First-principles data

Ca2Ga2Ge (C2/m) | r2SCAN meta-GGA | absorption of a small sphere in water (400 to 700 nm): 13 μm²/μm³ | absorption of a small sphere in water (700 to 1350 nm): 4.6 μm²/μm³
Ba3Ca2Sb4 (C2/m) | r2SCAN+rVV10 | absorption of a small sphere in water (400 to 700 nm): 8.9 μm²/μm³ | absorption of a small sphere in water (700 to 1350 nm): 0.72 μm²/μm³
Cu10Al3 (P6_3/m) | r2SCAN meta-GGA | absorption of a small sphere in water (400 to 700 nm): 30 μm²/μm³ | absorption of a small sphere in water (700 to 1350 nm): 1.7 μm²/μm³
Sr2Ag4Al3 (Fmmm) | r2SCAN meta-GGA | absorption of a small sphere in water (400 to 700 nm): 21 μm²/μm³ | absorption of a small sphere in water (700 to 1350 nm): 4.8 μm²/μm³
Ti3Ir (Fm-3m) | r2SCAN meta-GGA | absorption of a small sphere in water (400 to 700 nm): 13 μm²/μm³ | absorption of a small sphere in water (700 to 1350 nm): 4.0 μm²/μm³
Ti3InB (Pm-3m) | r2SCAN meta-GGA | absorption of a small sphere in water (400 to 700 nm): 11 μm²/μm³ | absorption of a small sphere in water (700 to 1350 nm): 3.1 μm²/μm³
ZrNi4Ga2Al (R-3m) | r2SCAN meta-GGA | absorption of a small sphere in water (400 to 700 nm): 22 μm²/μm³ | absorption of a small sphere in water (700 to 1350 nm): 6.3 μm²/μm³
MgPd2Bi (P4/mmm) | r2SCAN meta-GGA | absorption of a small sphere in water (400 to 700 nm): 18 μm²/μm³ | absorption of a small sphere in water (700 to 1350 nm): 5.0 μm²/μm³
Y4Ni2Pd (I-42d) | r2SCAN meta-GGA | absorption of a small sphere in water (400 to 700 nm): 19 μm²/μm³ | absorption of a small sphere in water (700 to 1350 nm): 5.2 μm²/μm³
ZrTiFe4 (F-43m) | r2SCAN meta-GGA | absorption of a small sphere in water (400 to 700 nm): 13 μm²/μm³ | absorption of a small sphere in water (700 to 1350 nm): 3.4 μm²/μm³
SrAu5 (P6/mmm) | r2SCAN meta-GGA | absorption of a small sphere in water (400 to 700 nm): 28 μm²/μm³ | absorption of a small sphere in water (700 to 1350 nm): 6.6 μm²/μm³
YPd14Sb (P4/mmm) | r2SCAN meta-GGA | absorption of a small sphere in water (400 to 700 nm): 19 μm²/μm³ | absorption of a small sphere in water (700 to 1350 nm): 4.3 μm²/μm³
Y3P2Te (P6_3/mmc) | r2SCAN+rVV10 | absorption of a small sphere in water (400 to 700 nm): 11 μm²/μm³ | absorption of a small sphere in water (700 to 1350 nm): 10 μm²/μm³
ScIrAu2 (P4/mmm) | r2SCAN meta-GGA | absorption of a small sphere in water (400 to 700 nm): 8.9 μm²/μm³ | absorption of a small sphere in water (700 to 1350 nm): 1.6 μm²/μm³
Np2N (P-3m1) | r2SCAN meta-GGA | absorption of a small sphere in water (400 to 700 nm): 11 μm²/μm³ | absorption of a small sphere in water (700 to 1350 nm): 5.2 μm²/μm³
TaRh2Pt3 (Fddd) | r2SCAN meta-GGA | absorption of a small sphere in water (400 to 700 nm): 11 μm²/μm³ | absorption of a small sphere in water (700 to 1350 nm): 2.9 μm²/μm³
Sr2MgNi3Sn4 (P-4m2) | r2SCAN meta-GGA | absorption of a small sphere in water (400 to 700 nm): 24 μm²/μm³ | absorption of a small sphere in water (700 to 1350 nm): 7.5 μm²/μm³
NbZnGa (Amm2) | r2SCAN meta-GGA | absorption of a small sphere in water (400 to 700 nm): 12 μm²/μm³ | absorption of a small sphere in water (700 to 1350 nm): 4.3 μm²/μm³
UFe2Ni (P4/mmm) | r2SCAN meta-GGA | absorption of a small sphere in water (400 to 700 nm): 10 μm²/μm³ | absorption of a small sphere in water (700 to 1350 nm): 3.8 μm²/μm³
Y6CuAl5 (Cmmm) | r2SCAN meta-GGA | absorption of a small sphere in water (400 to 700 nm): 13 μm²/μm³ | absorption of a small sphere in water (700 to 1350 nm): 3.1 μm²/μm³
D022 TaPd3 (I4/mmm) | r2SCAN meta-GGA | absorption of a small sphere in water (400 to 700 nm): 6.4 μm²/μm³ | absorption of a small sphere in water (700 to 1350 nm): 3.1 μm²/μm³
Ba2RhCu2 (R-3m) | r2SCAN+rVV10 | absorption of a small sphere in water (400 to 700 nm): 25 μm²/μm³ | absorption of a small sphere in water (700 to 1350 nm): 9.8 μm²/μm³
Nb3Zn2N (P4132) | r2SCAN meta-GGA | absorption of a small sphere in water (400 to 700 nm): 12 μm²/μm³ | absorption of a small sphere in water (700 to 1350 nm): 3.7 μm²/μm³
L21 Ni2TaAl | r2SCAN meta-GGA | absorption of a small sphere in water (400 to 700 nm): 9.9 μm²/μm³ | absorption of a small sphere in water (700 to 1350 nm): 7.6 μm²/μm³
PtSc4Se2S (P2/m) | r2SCAN meta-GGA | absorption of a small sphere in water (400 to 700 nm): 20 μm²/μm³ | absorption of a small sphere in water (700 to 1350 nm): 12 μm²/μm³
Hf2MoB2 (Immm) | r2SCAN meta-GGA | absorption of a small sphere in water (400 to 700 nm): 14 μm²/μm³ | absorption of a small sphere in water (700 to 1350 nm): 5.2 μm²/μm³
V6InGa (Pm-3) | r2SCAN meta-GGA | absorption of a small sphere in water (400 to 700 nm): 11 μm²/μm³ | absorption of a small sphere in water (700 to 1350 nm): 4.4 μm²/μm³
TiSnNbO6 (P-31c) | r2SCAN+U | absorption of a small sphere in water (400 to 700 nm): 4.8 μm²/μm³ | absorption of a small sphere in water (700 to 1350 nm): 20 μm²/μm³
Mn6Ni16Si7 (Fm-3m) | r2SCAN meta-GGA | absorption of a small sphere in water (400 to 700 nm): 16 μm²/μm³ | absorption of a small sphere in water (700 to 1350 nm): 4.9 μm²/μm³
La2Au4ZnGe3 (P-4m2) | r2SCAN meta-GGA | absorption of a small sphere in water (400 to 700 nm): 16 μm²/μm³ | absorption of a small sphere in water (700 to 1350 nm): 7.0 μm²/μm³
Pd4AuSb (C2/m) | r2SCAN meta-GGA | absorption of a small sphere in water (400 to 700 nm): 20 μm²/μm³ | absorption of a small sphere in water (700 to 1350 nm): 4.6 μm²/μm³
LuAu4 (I4/m) | r2SCAN meta-GGA | absorption of a small sphere in water (400 to 700 nm): 17 μm²/μm³ | absorption of a small sphere in water (700 to 1350 nm): 4.2 μm²/μm³